Calculated properties

extra Ni in BPSG doped at 3 B and 2 P per 14 Si, averaged over the lowest-energy site in each cell
functional: HSE06 on r2SCAN geometries
remark: not checked against measurements; the glass is a bond-switching model
(2+/+) thermodynamic transition level above the valence band edge: 2.17 eV
(+/-) thermodynamic transition level above the valence band edge: 4.95 eV

anatase (TiO2), missing Ti atom (VTi), total magnetic moment 2 μB for q = 0 and 1 μB for q = -1, metastable configuration at q = 0
functional: r2SCAN + one-dimensional multiphonon theory with HSE06 coupling
remark: one charge is never the lowest (negative U); one vibration describes it poorly; the host also self-traps holes; from an extrapolated curve; such values missed their lab check badly, and real capture can be far faster
direct multiphonon hole capture cross-section at room temperature, charge state -1: 5.8e-16 cm²

MgZnO2 (Pmc21) with 12.5% of the Zn sites occupied by Ce (2.6×10²¹ cm⁻³), chemically ordered alloy, periodic neutral impurities, r2SCAN lattice of the undoped host, spin-orbit coupling neglected
functional: LAK on r2SCAN geometries
remark: the same calculation in HSE06 missed its lab check
m*_opt along a (rigid-band model of the undoped host at the same electron density): 0.587 m_0
b-axis optical mass m*_opt (undoped host, rigid bands, same electron concentration): 0.606 m_0
conductivity effective mass along c (pristine host, rigid-band model, same electron density): 0.596 m_0

Sr4Hf3O10 in the Ruddlesden-Popper structure, P21/c film in (001) orientation, strained -2% along both in-plane directions
functional: DD-PBE0 on r2SCAN+rVV10 geometries
remark: not checked against measurements; the Ruddlesden-Popper cell can't hold tilts that may lower it
calculated Eg: 6.5 eV

amorphous InGaZnO_x (In/Ga/Zn molar ratio 1/3/2), Zn atom (neighbours O at 1.92, 1.97, 2.00 and 2.20 Å; nearest metal Ga at 2.89 Å; 2.12 Å from the defect) at an O vacancy (charge +2; the missing O was bonded to 2 Ga and 1 Zn; nearest metals Ga at 1.9 Å, Zn at 2.1 Å, Ga at 2.6 Å, Ga at 3.2 Å and Zn at 3.3 Å)
functional: DFT (r2SCAN)
remark: not checked against measurements; a learned potential made the glass; without the cell's charged background, about 0.2 eV higher per unit of positive charge; with the core hole its sign may differ
initial-state chemical shift of the Zn 1s binding energy from its mean in the defect-free film: 0.81 eV
defect-induced initial-state shift in the Zn 1s binding energy of the same atom: 0.88 eV

clean (-111)-oriented monoclinic ZrO2 surface, Cl atom (bonded to 2 Zr of the surface) of reacted SiMeCl3 (split into CH3Cl2Si (on O and Zr) and Cl (on Zr)), surface coverage 0.75 nm⁻²
functional: r2SCAN ΔSCF on r2SCAN+rVV10 geometries
remark: not checked against measurements; other products may be lower
core-level Cl 2p3/2 binding-energy shift (relative to Cl bonded to Si in gaseous SiMeCl3): -2.94 eV
initial-state part of the Cl 2p3/2 shift (relative to Cl bonded to Si in gaseous SiMeCl3): -1.18 eV
final-state (screening) part of the Cl 2p3/2 shift (relative to Cl bonded to Si in gaseous SiMeCl3): -1.76 eV

interstitial O close to the a-Al2O3/(-201)-oriented β-Ga2O3 interface, 0.7 Å into the β-Ga2O3 from interface 1, bonded to 3 Ga at charge +1, bonded to 3 Ga at charge -2
functional: TASK
remark: one site in one model; the defect moves or rebonds away from this site; the same calculation in HSE06 missed its lab check
thermodynamic transition level ε(+1/0) relative to the β-Ga2O3 VBM: 0.62 eV

MoOCl4* → MoOCl3* + Cl* on Mo(321) already carrying 5.4 × 10¹⁴ Al adatoms/cm², simulation cell of 1.11 nm² in the surface plane
functional: rev-vdW-DF2
remark: this method missed its lab check on clean surfaces' barriers; an adsorbed state may be short-lived; it may split as it lands
barrier height from the adsorbed reactant to the transition state: 0.01 eV

B1 MgO, N–Ti defect pair (NO–TiMg), charge +2, spin 1/2, about C2v symmetry, nucleus: Mg with 5 O at 2.03 to 2.17 Å and 1 N at 2.18 Å, 2.18 Å from the atom with the most spin, mean of 4 alike
functional: PBEsol on HSE06 geometries
remark: the isotropic part lacks core polarization
²⁵Mg isotropic hyperfine coupling constant: 0.88 MHz
²⁵Mg axial hyperfine parameter b (A∥ = a + 2b): -0.63 MHz

wurtzite GaN (P63mc, no. 186), Li–F defect pair (Li_Ga–F_i), charge -2, spin 1/2, about Cs symmetry, nucleus: Ga with 4 N at 1.88 to 1.97 Å, 1.88 Å from the atom with the most spin
functional: r2SCAN on HSE06 geometries
remark: the isotropic part lacks core polarization; in a test radical the isotropic part was over 25% off the all-electron value
isotropic hyperfine parameter a(⁶⁹Ga): -102 MHz
anisotropic part (A∥ − a_iso)/2 of the ⁶⁹Ga hyperfine interaction: 2.01 MHz

tetragonal TiSrO3, Ag on the Ti site (AgTi), charge -1, spin 1, about C1 symmetry, nucleus: Ag with 6 O at 2.07 to 2.09 Å, part of the defect and with the most spin
functional: DD-PBE0 on HSE06 geometries
remark: some of the distortion may be the host's own
atomic spin population (Voronoi partitioning): 0.849 electrons

Al (Fm-3m, no. 225), Cu_Al–S_Al pair (with S off-center), 108-site cell, d_pair = 2.34 Å, site-to-site distance 2.82 Å, no host neighbors in common, CN(S–Al) = 4
functional: RPBE on rescaled r2SCAN geometries
remark: the same calculation in r2SCAN missed its lab check on indium's pairs in Cu and Ag; may include binding to the vacancy beside S; may not be converged with the k-mesh
binding energy Eb (positive values indicate an attractive interaction): 0.052 eV